Calculated properties

compound  theory  remark  result
silicon adatom on a free-standing trigonal-prismatic (2H) WS2 monolayer  HSE06  not checked against measurements  formation energy when neutral (from diamond-structure Si) 3.61 eV
Nb-on-W substitutional defect in suspended monolayer 2H-WSe2 subjected to 2% equibiaxial tension  HSE06  not checked against measurements  E_form (neutral) relative to body-centered cubic Nb and W -1.04 eV
Zr_Mo + H adatom pair in a suspended 2H-MoS2 monolayer  rev-vdW-DF2  the same atoms are lower as another defect; a lower bound, as the guest's own compounds aren't counted; not checked against measurements  Mo-rich formation energy of the neutral defect, with Zr and H chemical potentials set by hcp Zr and gaseous H2 0.00 eV; S-rich formation energy of the neutral defect, with Zr and H chemical potentials set by hcp Zr and gaseous H2 -2.67 eV